DFT results

According to r2SCAN meta-GGA, Bi4V2O11 [Cm] has a modulus of hydrostatic compression of 49.1 GPa.